Pb₄Zr₃GeO₁₂ [R3m, No. 160], (101̄7) facet by r²SCAN -> surface energy 0.9 J m-2
Hf₃Se₄ [P6₃/m, No. 176], (123̄1) facet by r²SCAN -> surface energy 0.8 J m-2
CoGaGe [F4̄3m, No. 216], (111) facet, non-spin-polarized by r²SCAN -> surface energy 1.2 J m-2
NdAc₃Be₄O₁₀ [P1, No. 1], (11̄0) facet by r²SCAN -> surface energy 1.3 J m-2
half-Heusler ScAuSn [F4̄3m, No. 216], (111) facet by r²SCAN (remark: may be polar) -> surface energy 1.4 J m-2
NaAlTi₇O₁₆ [Pmm2, No. 25], (001) facet by r²SCAN (remark: may be polar) -> surface energy 0.3 J m-2
Cu₂Be₁₃Te₁₄ [Pm, No. 6], (100) facet by r²SCAN (remark: may be polar) -> surface energy 0.4 J m-2
ZnTiN₂ [P3m1, No. 156], (011̄1) facet by r²SCAN (remark: may be polar) -> surface energy 1.5 J m-2
NbW₃ [R3̄m, No. 166], (101̄7) facet by r²SCAN -> surface energy 3.7 J m-2
ordered Sr₀.₅Ca₀.₅In₂SbAs [P2₁/m, No. 11], (101) facet by r²SCAN+rVV10 -> surface energy 0.7 J m-2
C15 TaV2 [Fd-3m], (331) surface by r²SCAN+rVV10 -> surface energy 3.3 J m-2
ordered AlSb₀.₂₅As₀.₇₅ [P4̄3m, No. 215], (110) facet by r²SCAN+rVV10 -> surface energy 0.9 J m-2